Pd2Mg3 (P-3m1, trigonal) was studied in SG4, where its lowest ω_opt(Γ) (< 0 if imaginary) equals 116.4 cm^-1.